gaseous HfCp(NH2)2, name: diamido(cyclopentadienyl)hafnium by ωB97X-D3(BJ) => zero-point energy E_ZP 3.614 eV
the reaction Hf(NH)Br2* → Hf(NH)Br* + Br* on Hf/N-terminated HfN(100) by RPBE//rev-vdW-DF2 (remark: the program warned about an electronic state) => reaction barrier measured from the adsorbed reactant 0.40 eV
gaseous dichlorodimethylsilane (SiMe2Cl2), Cl atom (bonded to Si; one of 2 alike), molecule in vacuo by PBEsol ΔSCF on r2SCAN+rVV10 geometries => Cl 2p3/2 CEBE (vs. vacuum, calibrated to one measured line) 205.81 eV, Cl 2p3/2 BE shift (reference: Cl attached to H in HCl vapor) -1.58 eV
zircon-type hafnium silicate, Mo at the Hf position by hybrid DFT (HSE06) => closest molybdenum–oxygen distance, charge state +2 1.97 Å, off-centre displacement of the Mo atom at charge +2 0.01 Å, closest molybdenum–oxygen distance, charge state +1 2.06 Å, off-centre displacement of the Mo atom at charge +1 0.00 Å, closest molybdenum–oxygen distance, charge state 0 2.03 Å, off-centre displacement of the Mo atom at charge 0 0.18 Å
a 5-atom Mo cluster on monolayer MoTe2, lowest flat-lying form by r2SCAN+rVV10 (remark: the flat form isn't level) => minimum Mo–Mo distance within the cluster 2.05 Å, minimum distance to surface Te atoms 2.65 Å, net atomic charge summed over the cluster, Bader method 0.93 e, total Hirshfeld spin moment of the cluster 0.0 μ_B, E_adh (vs. isolated cluster at its as-adsorbed geometry, positive if bound) 4.40 eV
non-crystalline In–Ga–Zn oxide with [In]:[Ga]:[Zn] = 1:4:1, O atom (bonded to 3 Ga; 2.59 Å from the defect) at interstitial H (charge -1; as H on metal; nearest metals Ga at 1.5 Å, Zn at 1.7 Å, Ga at 2.9 Å, Ga at 3.3 Å and Ga at 3.4 Å) by DFT (r2SCAN) (remark: such values missed their lab check; a learned potential made the glass; usually not the lowest form at this charge) => oxygen-17 quadrupolar coupling C_Q 5.09 MHz, electric field gradient asymmetry parameter 0.52
Rh2Si (Pnma, orthorhombic), (102)-oriented surface, outer planes as cut: Si/Rh/Rh/Rh at depths of 0.0/0.2/0.7/1.1 Å, axes: 5.5 × 3.9 × 7.4 Å by optB88-vdW//rev-vdW-DF2 (remark: not checked against measurements) => E_surf (at mid-range chemical potentials) 2.6 J/m²
indium zinc oxide (amorphous, 1 In per 3 Zn), Zn atom (bonded to 4 O; 3.88 Å from the defect) (the higher in coupling of 2 such) at an O vacancy (charge 0; the missing O was bonded to 1 In and 3 Zn; nearest metals Zn at 1.4 Å, Zn at 1.8 Å, In at 2.0 Å, Zn at 2.5 Å and Zn at 3.1 Å) by DFT (r2SCAN) (remark: such values missed their lab check; a learned potential made the glass; the structure isn't a minimum in HSE06) => ⁶⁷Zn NMR quadrupolar coupling parameter C_Q 12.8 MHz, electric field gradient asymmetry parameter 0.42
gaseous W(CH2SiH2CH2SiH2F)F5 by ωB97X-D3(BJ) => μ 2.72 D
low-cristobalite SiO2(101) (single-silanol coverage: 4.9 nm⁻²), band of the bend of CH bonded to two C (mixed with the C-C stretch of CH bonded to two C; the 3rd highest in wavenumber of 7 such; one mode per cell) at the reacting site after the step O-H* + SiPh(OMe)3 → O-SiPh(OMe)2* + MeOH, computational cell 1.6 nm² in area by DFT (PBEsol) (remark: such values missed their lab check in r2SCAN+rVV10; the product may have lower forms) => wave number (harmonic) 1070 cm-1
near-interface Si dangling bond backed by three Si, Al2O3 on Si(001), 0.9 Å into the Si from interface 1, the upper (001) face of Si against Al2O3, total charge 0, reaction: Si• + H2O → Si-OH + H by DFT (r2SCAN) (remark: one path at one site in one model; the bonds that change differ from those named; the released atom ends up bonded, not free; not checked against measurements) => E_TS − E_FS 1.93 eV
monolayer MoS2 on a polar monolayer of α-In2Se3, √7×√7 on 2×2 cells, rotated by 19°, the polar layer strained to fit, the polar layer's dipole away from MoS2, which lies on its sixfold side by rev-vdW-DF2 (remark: not checked against measurements) => binding energy per area between adjacent layers 16.07 meV/Å², spacing of the atomic planes bounding the van der Waals gap 3.210 Å, ΔV (vacuum above minus vacuum below) -1.004 V
Ga2O3 in the amorphous phase, O atom (bonded to 3 Ga; 3.74 Å from the defect) at an O vacancy holding one H (charge -1; as H on metal; the missing O was bonded to 3 Ga; nearest metals Ga at 1.7 Å, Ga at 1.8 Å, Ga at 2.5 Å, Ga at 3.0 Å and Ga at 3.7 Å) by HSE06 on r2SCAN geometries (remark: such values missed their lab check; a learned potential made the glass; metals trap two of the electrons, and in HSE06 such forms are almost never as stable as charge +1) => oxygen-17 quadrupolar coupling C_Q 3.31 MHz
wurtzite AlN containing 16.7 at.% erbium relative to total cations, zero stress, one Al40Er8N48 special quasirandom structure (SQS) by DFT (r2SCAN) (remark: the same calculation in r2SCAN+rVV10 missed its lab check) => ε_∞,⊥ 4.67, ε∞ (E ∥ c) 4.83
wurtzite cadmium selenide, Zn in an interstitial position, using elemental reference phases for the atomic chemical potentials by r2SCAN+rVV10 with HSE06 band edges (remark: a lower state may be missing; the guest may have taken a host atom's site; not checked against measurements) => ΔH_f (E_F = E_VBM + E_g/2) 0.32 eV, favoured charge state with the Fermi energy at the middle of the band gap 2 e
bare RuAl (110) substrate, C atom (in C8H12Pt; bonded to 3 C) of reacted Pt(MeCp)Me3 (split into C8H12Pt (on Al and Ru), CH3 (on Al and Ru) and H (on Ru)), adsorbate coverage of 1.00 per nm² by r2SCAN on r2SCAN+rVV10 geometries (remark: other products may be lower) => Q_Bader of C (ground state) -0.04 e, QTAIM charge of C in the presence of the core hole, including the hole's charge -1.23 e, Bader electrons gained by the adsorbate upon core-hole creation (overestimates the charge transfer) 0.83
gallium zinc oxide (amorphous, 1 Ga per 2 Zn), Ga atom (neighbours O at 1.87, 1.92 and 2.02 Å; H at 1.55 Å; nearest metal Zn at 2.82 Å; 1.55 Å from the defect) at an O vacancy holding one H (charge +1; as H on metal; the missing O was bonded to 2 Ga and 1 Zn; nearest metals Ga at 1.7 Å, Zn at 2.9 Å, Ga at 3.0 Å, Zn at 3.4 Å and Zn at 3.4 Å) by LAK on r2SCAN geometries (remark: such values missed their lab check; a learned potential made the glass) => quadrupole interaction constant C_Q of the ⁷¹Ga nucleus -35.1 MHz, electric field gradient asymmetry parameter 0.65
Ta (Im-3m), free-standing 3.04 nm thick (110) film, 13 atomic layers, 300 K, current along [1-1-1], by projection on atomic spheres by DFT (r2SCAN) (remark: a lower magnetic state may have been missed) => proportion of the total ballistic conductance G_bal in atomic plane 7, counting from the top 8.1 %
gas-phase reaction Ca(OtBu)2 → Ca(OH)(OtBu) + Me2C=CH2 by transition-state theory on CCSD(T)//PBE0-D3(BJ) (remark: not checked against measurements) => log10(k∞/s⁻¹) at 200 °C -16.1, log10(k∞/s⁻¹) at 300 °C -10.9, log10(k∞/s⁻¹) at 400 °C -7.3
gaseous MgFCl, name: chlorofluoromagnesium by PBE0-D3(BJ)//ωB97X-D3(BJ) (remark: not checked against measurements) => AIE 11.48 eV, E(neutral) − E(anion) with both at the neutral equilibrium geometry 0.52 eV, electron affinity E(optimized neutral) − E(optimized anion) 1.01 eV, VDE (anion) 1.71 eV
gallium zinc oxide (amorphous, 2 Ga per 1 Zn), O atom (bonded to 2 Ga and 1 Zn; 3.47 Å from the defect) at an O vacancy holding one H (charge +1; as H on metal; the missing O was bonded to 2 Ga and 1 Zn; nearest metals Ga at 1.8 Å, Zn at 2.2 Å, Ga at 2.8 Å, Ga at 3.1 Å and Ga at 3.3 Å) by DFT (r2SCAN) (remark: such values missed their lab check; a learned potential made the glass; the sign means little, as η is near 1) => oxygen-17 quadrupolar coupling C_Q 4.48 MHz, electric field gradient asymmetry parameter 0.98
interstitial F in a non-crystalline In-Ga-Zn mixed oxide (In:Ga:Zn = 2:1:3 by moles of metal), fluoride site at q = -1, F–Zn bond lengths 1.97, 2.05 and 2.45 Å, E_F at the CBM, referenced to ½F2 by DD-PBE0 (remark: a learned potential made the glass; not checked against measurements; one site in one model) => defect formation energy, q = -1 -3.27 eV
pair of neutral Cr and Rh atoms in vacuum, lowest electronic state found, positive when Rh carries the partial positive charge by scalar-relativistic r2SCAN => μ(R = 0.6 Å) -2.06 D, μ(R = 0.7 Å) -1.66 D, μ(R = 0.8 Å) -1.58 D, μ(R = 0.9 Å) -1.64 D, μ(R = 1 Å) -2.08 D, μ(R = 1.1 Å) -1.79 D
ZrO2 glass, reaction Zr-O + NH3 → Zr-NH2 + H-O of one molecule with one Zr-O bond, one representative bond, d(Zr–O) = 2.05 Å, forming ∠Zr–O–Zr = 98° and 140°, attacked Zr bound to 7 O, leaving O to 3 Zr by rev-vdW-DF2 on r2SCAN+rVV10 geometries (remark: barely checked against measurements; a learned potential made the glass; other bonds change too; probably about 0.2 eV too low, to judge by coupled cluster on molecules; the search is unsure in glasses with a metal; the attacked bond doesn't fully break; includes a lasting rearrangement of the glass) => transition-state energy relative to the gas-phase molecule and pristine glass 2.56 eV